Computed values

Compound & Symmetry & System & Method & Remark & Result \\
\hline
V$_2$GaC MAX phase & - & under uniaxial strain of +1% in the [1$\bar{1}$00] direction & hybrid DFT (HSE06) & - & density of states within about 0.2 eV of the Fermi energy 0.433 states/eV per atom \\
tetragonal Mo$_4$Cr & I4/m & - & TM & - & density of states within about 0.2 eV of the Fermi energy 0.663 states/eV per atom \\
hexagonal Nb$_6$CuAsP & P$\bar{6}$ & -1.2% isotropic strain within the (0001) plane & optB88-vdW & - & density of states within about 0.2 eV of the Fermi energy 0.863 states/eV per atom \\
tetragonal NbRh$_2$Zn & I4/mmm & applied [001]–[110] shear of +5.4% & DFT-LDA & - & density of states within about 0.2 eV of the Fermi energy 0.389 states/eV per atom; average Fermi velocity 5.373 10⁵ m/s \\
Sc5Ni & C2/m & - & DFT (r2SCAN) & - & density of states within about 0.2 eV of the Fermi energy 1.282 states/eV per atom \\
monoclinic MoIrNi & P2$_1$/m & (001)-plane biaxial strain: -1.5%, cell clamped out of plane & hybrid DFT (HSE06) & - & density of states within about 0.2 eV of the Fermi energy 0.526 states/eV per atom; strain energy per atom 13.02 meV per atom; avg. in-plane stress (+ = tension) -10.89 GPa \\
orthorhombic FeInPb & Ima2 & - & mBEEF & - & density of states within about 0.2 eV of the Fermi energy 0.481 states/eV per atom; spin polarization near the Fermi level -30.16 %; largest atomic spin magnetic moment 2.652 μ_B \\
tetragonal ordered Ba$_{0.75}$Sr$_{0.25}$Mg & P4/mmm & under uniaxial strain of -1.5% in the [001] direction & DFT (PBEsol) & - & density of states within about 0.2 eV of the Fermi energy 0.831 states/eV per atom; uniaxial stress σ (positive in tension) -0.135 GPa \\
W2Ge & P-31m & - & LAK & - & density of states within about 0.2 eV of the Fermi energy 0.428 states/eV per atom \\
tetragonal HfTiMoPd & P4mm & - & DFT-LDA & - & density of states within about 0.2 eV of the Fermi energy 0.677 states/eV per atom; average Fermi velocity 3.620 10⁵ m/s \\
1T-PtSe$_2$ & P$\bar{3}$m1 & applied [1$\bar{1}$00]–[11$\bar{2}$0] shear of +5.4% & DFT-LDA & - & density of states within about 0.2 eV of the Fermi energy 0.241 states/eV per atom; average Fermi velocity 3.935 10⁵ m/s \\
hexagonal Ge2Sb2Te5 & P-3m1 & +4.5% shear strain between [1-100] and [0001] & rev-vdW-DF2 & doubtful: the k-mesh, or the interpolation on it, may be too coarse & density of states within about 0.2 eV of the Fermi energy 0.125 states/eV per atom \\
rhombohedral Sr$_2$RhAl & R3m & - & MS-PBEl & - & density of states within about 0.2 eV of the Fermi energy 0.716 states/eV per atom; average Fermi velocity 4.481 10⁵ m/s \\
orthorhombic Hf$_2$NbSi$_2$Ge & Cmmm & using the Hf$_2$VSi$_2$Ge cell parameters & HLE17 & doubtful & density of states within about 0.2 eV of the Fermi energy 0.487 states/eV per atom \\
trigonal Ni$_2$AgCuAl$_6$ & P3m1 & applied [0001]–[11$\bar{2}$0] shear of +3% & DFT (r2SCAN) & - & density of states within about 0.2 eV of the Fermi energy 0.192 states/eV per atom; strain energy per atom 3.252 meV per atom; stress in shear 2.416 GPa \\
Cd₂WNbN₄ & No. 187 & pressure: 10 GPa & DFT (PBEsol) & - & density of states within about 0.2 eV of the Fermi energy 0.338 states/eV per atom \\
Zr4PbSiN2 & P2/m & - & DFT (PBEsol) & - & density of states within about 0.2 eV of the Fermi energy 0.434 states/eV per atom; Hill-averaged shear modulus G$_H$ 56.06 GPa; polycrystalline Young's modulus (Hill) 149.4 GPa; Voigt-Reuss-Hill Poisson ratio ν$_{VRH}$ 0.333; aggregate compressional wave velocity V$_P$ 5.327 km/s; shear sound speed (polycrystalline) 2.667 km/s \\
orthorhombic ordered Hf$_{0.25}$Ti$_{0.75}$C & Pmmm & - & DFT (r2SCAN) & - & density of states within about 0.2 eV of the Fermi energy 0.252 states/eV per atom \\
tetragonal HfPdAg & I4mm & under uniaxial strain of -0.5% in the [110] direction & DFT (r2SCAN) & - & density of states within about 0.2 eV of the Fermi energy 0.342 states/eV per atom; average Fermi velocity 5.660 10⁵ m/s; strain energy per atom 0.348 meV per atom; uniaxial stress σ (positive in tension) -1.176 GPa \\
hexagonal TiMoMgC & P6$_3$mc & - & HISS & - & density of states within about 0.2 eV of the Fermi energy 0.348 states/eV per atom \\
trigonal Ti$_6$Y$_2$N & P$\bar{3}$m1 & - & r2SCAN+SOC & - & density of states within about 0.2 eV of the Fermi energy 1.020 states/eV per atom \\
hexagonal Pt$_2$Zn$_4$GaSi & P$\bar{6}$m2 & - & DFT (r2SCAN) & - & density of states within about 0.2 eV of the Fermi energy 0.142 states/eV per atom \\
tetragonal MoRh$_6$Ga & P4/mmm & under uniaxial strain of +1.2% in the [100] direction & BEEF-vdW & - & density of states within about 0.2 eV of the Fermi energy 0.679 states/eV per atom \\
NiAs-type TiSe & P63/mmc & at 3 GPa & DFT (r2SCAN) & - & density of states within about 0.2 eV of the Fermi energy 0.582 states/eV per atom; average Fermi velocity 2.462 10⁵ m/s \\
orthorhombic Hf$_6$AlGaN$_2$ & Amm2 & +1.6% strain along [001], no Poisson relaxation & DFT (r2SCAN) & - & density of states within about 0.2 eV of the Fermi energy 0.454 states/eV per atom; strain energy per atom 2.999 meV per atom; uniaxial stress σ (positive in tension) 3.737 GPa \\
trigonal CoCu & P3m1 & - & TM & - & density of states within about 0.2 eV of the Fermi energy 0.497 states/eV per atom; average Fermi velocity 5.143 10⁵ m/s; spin polarization near the Fermi level -36.72 %; largest atomic spin magnetic moment 1.653 μ_B \\
rhombohedral NiCo$_4$Ge$_2$ & R$\bar{3}$m & +1.5% isotropic strain within the (0001) plane & DFT (PBEsol) & - & density of states within about 0.2 eV of the Fermi energy 1.068 states/eV per atom; spin polarization near the Fermi level -33.61 %; largest atomic spin magnetic moment 0.602 μ_B; strain energy per atom 6.952 meV per atom; avg. in-plane stress (+ = tension) 6.139 GPa \\
tetragonal AlPt & P4/mmm & - & PBEsol+SOC & - & density of states within about 0.2 eV of the Fermi energy 0.344 states/eV per atom \\
CrNi8 & I4/mmm & - & GAM & - & density of states within about 0.2 eV of the Fermi energy 1.848 states/eV per atom; spin polarization near the Fermi level -29.33 %; largest atomic spin magnetic moment 2.593 μ_B \\
monoclinic SnMoTe$_4$ & Cm & - & r2SCAN+rVV10 & - & density of states within about 0.2 eV of the Fermi energy 0.521 states/eV per atom \\
rhombohedral FeHfF$_6$ & R$\bar{3}$ & - & TM & - & density of states within about 0.2 eV of the Fermi energy 0.932 states/eV per atom; spin polarization near the Fermi level -100 %; largest atomic spin magnetic moment 3.701 μ_B \\
trigonal In$_2$Sn$_7$ & P$\bar{3}$1m & - & DFT (PBEsol) & - & density of states within about 0.2 eV of the Fermi energy 0.443 states/eV per atom \\